At the r²SCAN level, F at the Σ3 (111)[1-10] symmetric tilt grain boundary in bcc Mo (at interstitial sites, 5.82 atoms nm⁻² of solute) shows a minimum F-Mo distance of 2.26 Å, a fluorine solute charge by Bader partitioning of -0.81 e and a GB expansion along the plane normal, referenced to the clean GB of 0.31 Å.